r²SCAN predicts that a Zn atom (bonded to 3 O; 3.38 Å from the defect) at an O vacancy holding one H (charge -1; as H on metal; the missing O was bonded to 3 In; nearest metals In at 2.0 Å, In at 2.2 Å, In at 2.3 Å, Ga at 3.2 Å and Zn at 3.6 Å) in amorphous InGaZnO4 of low density (4.75 g/cm³) (remark: such values missed their lab check; a learned potential made the glass; it may ionize in a larger cell; metals trap two of the electrons, and in HSE06 such forms are almost never as stable as charge +1) has a quadrupole coupling C_Q of ⁶⁷Zn of 50.8 MHz and a field-gradient asymmetry η of 0.65. LAK on r2SCAN geometries predicts that a Zn atom (bonded to 4 O; 3.39 Å from the defect) at interstitial H (charge -1; as H on metal; nearest metals Zn at 1.7 Å, In at 2.0 Å, Zn at 2.5 Å, Ga at 3.1 Å and Zn at 3.1 Å) in amorphous multicomponent oxide with In, Ga and Zn cations in a mole ratio of 1:1:2 (remark: such values missed their lab check; a learned potential made the glass; usually not the lowest form at this charge) has a quadrupole coupling C_Q of ⁶⁷Zn of 30.3 MHz.